First-principles data

Within HSE, Mg2HfO4 (Imma) is found to have a calculated least direct gap of 6.00 eV. Li₃N (lithium nitride) (R3m) was studied in HSE, where its calculated least direct gap equals 3.37 eV.